Calculated properties

crystal & space group & case & method & remark & result \\
\hline
NaKRbAs & No. 186 & - & PET-MAD-S 1.6 (machine-learned potential) & - & formation energy -0.5 eV/atom \\
Pt₂Sc₃Mg & No. 123 & - & optB88-vdW & - & volume 19 Å³/atom \\
Bi₆FeO₁₂ & No. 148 & - & PBEsol & - & net magnetic moment 0.1 μB/atom \\
BiSnO₄ & No. 119 & - & PBEsol & - & volume 16 Å³/atom \\
C₅H₄N₂O₃S₂ & No. 2 & at 1.5 GPa & r2SCAN+D3(BJ) & - & calculated band gap 2.2 eV \\
Ni₃Co₃Ge₂Si₄ & No. 6 & - & r2SCAN & - & density of states within about 0.4 eV of the Fermi level 0.499 states/eV per atom \\
V₂ReS₂Se₄ & No. 156 & - & rev-vdW-DF2 & - & net magnetic moment 0.2 μB/atom \\
PtPd₂Yb & No. 123 & under biaxial strain of +1.6% in the (001) plane, other dimensions fixed & r2SCAN & doubtful: the average over energy may be far from the value at the Fermi level itself, and can even change the other way & density of states within about 0.2 eV of the Fermi level 4.711 states/eV per atom \\